| Crystal | Space group | Case | Functional | Mean NN distance [Å] | Slab thickness between the outermost nuclei [Å] | Minimum interatomic distance [Å] |
|---|---|---|---|---|---|---|
| lead silicide (PbSi2) | P3m1 | (11-20)-oriented surface, slab thickness = 6.3 Å | DFT (PBE) | 2.528 | 5.288 | 2.332 |
| zirconium titanium silicide (ZrTiSi2) | Pmc21 | (010)-oriented surface, slab thickness = 15.5 Å | DFT (PBE) | 2.534 | 14.51 | 2.392 |
| orthorhombic indium(II) sulfide | - | (010)-oriented surface, slab thickness = 21.4 Å | DFT (PBEsol) | 2.543 | 18.63 | 2.520 |
| B1 magnesium monoxide | - | (110)-oriented surface, slab thickness = 18.0 Å | DFT (PBE) | 2.088 | 16.45 | 2.019 |